Calculated properties

Within HSE06 on r2SCAN geometries, a Zn atom (bonded to 4 O; 3.27 Å from the defect) at an O vacancy (charge +2; the missing O was bonded to 1 In and 2 Ga; nearest metals In at 2.5 Å, Ga at 2.6 Å, Ga at 2.8 Å, Zn at 3.3 Å and Zn at 3.3 Å) in InGaZnO4 in a low-density amorphous state at 4.75 g/cm³ (remark: such values missed their lab check; a learned potential made the glass) is found to have a zinc-67 quadrupolar coupling C_Q of 25.4 MHz.